Simulation summary

Formula  Space group  Method  Volume [Å³/atom]
rhombohedral Ca2NCl  R-3m  PET-OMat-S (machine-learned potential)  19.4